compound & case & functional & result \\
\hline
Al(CH$_3$)F(ads) on NiAl(100) with Al termination & - & rev-vdW-DF2 & d$_{min}$(Al_ads-Al_surf) 2.71 Å; shortest adsorbate-to-substrate F–Al bond distance 1.82 Å; intra-adsorbate Al–C bond length 1.96 Å; intra-adsorbate C–H bond length 1.10 Å; intra-adsorbate Al–F bond length 1.90 Å \\
Al(N(CH3)2)(Me-amd) adsorbed on Al-terminated Ni2Al3(10-11) & Me-amd: N,N'-dimethylacetamidinate & rev-vdW-DF2 & d$_{min}$(Al_ads-Al_surf) 2.54 Å; shortest adsorbate-to-substrate N–Al bond distance 2.00 Å; shortest adsorbate-to-substrate C–Al bond distance 2.05 Å; longest aluminum-nitrogen bond length in the adsorbate 1.97 Å; longest carbon-nitrogen bond length in the adsorbate 1.55 Å; intra-adsorbate Al–C bond length 2.53 Å \\